Computed values

crystal; symmetry; case; functional; remark; result; observed
Au2YZn3; P6/mmm; on the lattice of YNi2Zn3; r²SCAN; -; "density of states within about 0.2 eV of the Fermi level 0.378 states/eV per atom; Drude plasma energy (mean over directions) 5.768 eV; Drude plasma energy (in the basal plane) 4.942 eV; Drude plasma energy (along c) 7.139 eV; resistivity times mean free path, ρλ (mean over directions) 12.41 10⁻¹⁶ Ω m²; resistivity times mean free path, ρλ (in the basal plane) 14.54 10⁻¹⁶ Ω m²"; -
tungsten diarsenide; C2/m; -1.2% biaxial strain in the (010) plane; r2SCAN+SOC; -; density of states within about 0.2 eV of the Fermi level 0.356 states/eV per atom; -
AlTi5; Cmmm; -; optB88-vdW; -; density of states within about 0.2 eV of the Fermi level 1.307 states/eV per atom; -
Cu2MgTa; P4/mmm; -; WC; -; "density of states within about 0.2 eV of the Fermi level 0.618 states/eV per atom; mean Fermi velocity 5.543 10⁵ m/s"; -
LaSn2Y; P4/mmm; -; DFT-LDA; -; density of states within about 0.2 eV of the Fermi level 0.946 states/eV per atom; -
ordered Lu2CS0.5Se0.5; P-6m2; on the lattice of Sc4C2SSe; HSE; -; density of states within about 0.2 eV of the Fermi level 0.033 states/eV per atom; -
beta-tungsten monoboride; -; +0.5% uniaxial strain along [001]; r²SCAN; -; "density of states within about 0.2 eV of the Fermi level 0.367 states/eV per atom; mean Fermi velocity 7.053 10⁵ m/s; energy relative to the unstrained cell 0.306 meV/atom; uniaxial stress, positive in tension 2.098 GPa"; -
ZrTa2W; P4/mmm; -; vdW-DF-cx; -; "density of states within about 0.2 eV of the Fermi level 1.293 states/eV per atom; mean Fermi velocity 4.094 10⁵ m/s"; -
boron arsenide; P63/mmc; -; HSE; -; "density of states within about 0.2 eV of the Fermi level 0.268 states/eV per atom; mean Fermi velocity 12.73 10⁵ m/s"; -
Ti2Pd2LiAg; Amm2; -; GGA-PBEsol; -; density of states within about 0.2 eV of the Fermi level 0.729 states/eV per atom; -
ordered Ba0.75Sr0.25; P4/mmm; -; r²SCAN; doubtful: the average over energy may be far from the value at the Fermi level itself, and can even change the other way; density of states within about 0.2 eV of the Fermi level 1.318 states/eV per atom; -
Cu2GaRh; P4/mmm; -; BLYP; -; "density of states within about 0.2 eV of the Fermi level 0.238 states/eV per atom; mean Fermi velocity 6.151 10⁵ m/s"; -
TiW4; R-3m; -; r2SCAN+SOC; -; density of states within about 0.2 eV of the Fermi level 0.467 states/eV per atom; -
AgMgSn2Sr; I-4m2; -; HSE03; -; "density of states within about 0.2 eV of the Fermi level 0.205 states/eV per atom; shear modulus (Hill average) 26.02 GPa; Young's modulus (Hill average) 65.85 GPa; elastic constant C11 77.99 GPa; elastic constant C12 25.96 GPa; elastic constant C13 29.76 GPa"; -
Ag2CaInS4; I-42m; -; GGA-PBEsol; -; "density of states within about 0.2 eV of the Fermi level 0.153 states/eV per atom; shear modulus (Hill average) 15.60 GPa; Young's modulus (Hill average) 43.04 GPa; elastic constant C11 127.9 GPa; elastic constant C12 73.65 GPa; elastic constant C13 23.28 GPa"; -
AlHfPd2; P63/mmc; -; GAM; -; density of states within about 0.2 eV of the Fermi level 0.588 states/eV per atom; -
W3VCN; Imm2; -; LDA (VWN); -; density of states within about 0.2 eV of the Fermi level 0.411 states/eV per atom; -
Cr4MoSc; F-43m; -; vdW-DF2; -; density of states within about 0.2 eV of the Fermi level 0.708 states/eV per atom; -
rock-salt HfN; Fm-3m; +3.6% shear strain between [001] and [110]; MS2; -; "density of states within about 0.2 eV of the Fermi level 0.289 states/eV per atom; mean Fermi velocity 11.14 10⁵ m/s; energy relative to the unstrained cell 5.799 meV/atom; shear stress 4.448 GPa"; -
V6MoRh; Cmmm; -; optPBE-vdW; -; density of states within about 0.2 eV of the Fermi level 0.868 states/eV per atom; -
GeMoSiV; Pmm2; -; GGA-PBEsol; -; "density of states within about 0.2 eV of the Fermi level 0.667 states/eV per atom; shear modulus (Hill average) 55.74 GPa; Young's modulus (Hill average) 152.0 GPa; Poisson's ratio (Hill average) 0.364; longitudinal speed of sound in a polycrystal 6.010 km/s; transverse speed of sound in a polycrystal 2.782 km/s"; -
Pt2B; P63/mmc; +2.25% biaxial strain in the (0001) plane; r²SCAN; -; "density of states within about 0.2 eV of the Fermi level 0.518 states/eV per atom; mean in-plane stress, positive in tension 6.610 GPa"; -
4H-Ag; P63/mmc; +1.2% uniaxial strain along [11-20]; HSE; -; "density of states within about 0.2 eV of the Fermi level 0.238 states/eV per atom; mean Fermi velocity 14.82 10⁵ m/s; energy relative to the unstrained cell 0.443 meV/atom; uniaxial stress, positive in tension 0.800 GPa"; -
Nb6NiRh; Pm-3; -; MS-B86bl; -; density of states within about 0.2 eV of the Fermi level 0.791 states/eV per atom; -
Ge2NbSb2Zr; P4mm; -3% biaxial strain in the (001) plane, other dimensions held; r2SCAN+D3(BJ); -; "density of states within about 0.2 eV of the Fermi level 0.249 states/eV per atom; energy relative to the unstrained cell 34.73 meV/atom; mean in-plane stress, positive in tension -10.05 GPa"; -
MoN4RuTi2; P-6m2; -; optB88-vdW; -; density of states within about 0.2 eV of the Fermi level 0.565 states/eV per atom; -
Ti2MoAu; P4/mmm; -; AM05; -; "density of states within about 0.2 eV of the Fermi level 0.847 states/eV per atom; mean Fermi velocity 3.304 10⁵ m/s"; -
Pd2SnTi; I4/mmm; -; WC; -; "density of states within about 0.2 eV of the Fermi level 0.523 states/eV per atom; mean Fermi velocity 2.858 10⁵ m/s"; -
MoNiP2; P63/mmc; -; r2SCAN+rVV10; -; density of states within about 0.2 eV of the Fermi level 0.267 states/eV per atom; -
CaSc2Te3; P-3m1; -; HSE; -; density of states within about 0.2 eV of the Fermi level 0.338 states/eV per atom; -
Co3Si; Pm-3m; +1.5% biaxial strain in the (111) plane, other dimensions held; r²SCAN; doubtful: the run may have ended in a false, metastable or unconverged electronic or spin state; "density of states within about 0.2 eV of the Fermi level 1.004 states/eV per atom; mean Fermi velocity 2.602 10⁵ m/s; spin polarisation near the Fermi level -41.46 %; largest spin moment on one atom 1.483 μB; energy relative to the unstrained cell 48.07 meV/atom; mean in-plane stress, positive in tension 6.892 GPa"; -
hexagonal close-packed ruthenium; -; -; GGA-PBEsol; -; "density of states within about 0.2 eV of the Fermi level 0.765 states/eV per atom; mean Fermi velocity 6.988 10⁵ m/s; shear modulus (Hill average) 214.6 GPa; Young's modulus (Hill average) 534.8 GPa; elastic constant C11 628.6 GPa; elastic constant C12 209.9 GPa"; shear modulus = 173 GPa (hcp), Young's modulus = 411.88 GPa, C11 = 576.3 GPa (hexagonal, single crystal, 293 K, ultrasonic), C12 = 187.8 GPa (hcp)